With PBEsol ΔSCF on r2SCAN+rVV10 geometries, we obtain for a surface O atom (bonded to Si, and to B of the adsorbate; 1.2 Å below the adsorbate-free surface's top heavy atom) beside reacted BCl3 (split into BCl2 (on O) and CH3Cl (with CH3 from the slab, with no bond to the surface)) on α-cristobalite SiO2(101) surface with 4.9 OCH3 groups per nm² (surface coverage 0.61 nm⁻²) (remark: its lab check passed, but had no case like this; other products may be lower) an O 1s binding energy (referenced to the vacuum level of the adsorbate-free surface, calibrated to one measured line) of 537.52 eV and a binding energy offset of the oxygen 1s photoemission peak from the substrate's own peak of 0.66 eV.
With r2SCAN+rVV10, we obtain for fluorinated anatase TiO2(101) (5.2 nm⁻² terminal F, 5.2 nm⁻² bridging F) after O→F exchange of 1.7 O nm⁻², 2 F per O (cell area 1.16 nm²) (remark: a rebuilt layer, which a real surface needn't reach) a broken backbonds per supercell of 2.